Simulation summary

Within r²SCAN, RbLiTeF6 (P312, No. 149) is found to have a mean atomic volume of 17.8 Å3/atom.
magnesium cadmium zinc oxide (Mg2CdZnO4) (P4mm, No. 99) (-1.5% biaxial strain in the (001) plane) was studied in r²SCAN, where its strain energy equals 2.668 meV atom⁻¹ and its mean biaxial stress (tension positive) equals -2.561 GPa.
AsSCl (P63mc) was studied in RPA@r2SCAN (remark: doubtful: it includes the strain energy of another functional's geometry), where its ΔEf equals -0.37 eV per atom.
titanium niobium antimonide (Ti2NbSb) (Ama2, No. 40) was studied in LDA, where its DOS near EF (about ±0.2 eV) equals 1.461 states/eV per atom.
Zr3MoAu2 (P4/mmm) was studied in mBEEF (remark: doubtful: it includes the strain energy of another functional's geometry), where its ΔEf equals -0.50 eV per atom.
Within HSE, intermetallic Sc3Ti3Ru2Al4 (I4/mmm, No. 139) (+6.75% shear strain between [100] and [001]) (remark: without LO-TO splitting) is found to have a highest phonon wavenumber at q = 0 (without LO–TO splitting) of 378 1/cm.
Within r²SCAN, NaIn2ClBr2 (I4/mmm, No. 139) (remark: doubtful: two programs disagree under PBEsol) is found to have a lowest zone-center optical phonon frequency (negative if imaginary) of -59.99 1/cm.
Within GGA-PBEsol, BaAg2GeS2Te2 (C2, No. 5) is found to have a mean atomic volume of 26.7 Å3/atom.
Within r2SCAN+SOC, silver copper titanium selenide (Ag2Cu2TiSe4) (I-42m, No. 121) is found to have a ΔEf of -0.57 eV per atom.
Within HSE, WAlSe3S (Amm2, No. 38) is found to have a calculated bandgap of 0.00 eV.
intermetallic NbRuIrCo (Pmmm, No. 47) (+1.6% biaxial strain in the (001) plane, other dimensions held) was studied in HSE, where its lowest zone-center optical phonon frequency (negative if imaginary) equals 139.8 1/cm.
Within CHGNet 0.3.0 (machine-learned potential), MgZnPbSnS4 (P2/m, No. 10) (+1.2% uniaxial strain along [010]) is found to have a lowest zone-center optical phonon frequency (negative if imaginary) of -52.56 1/cm.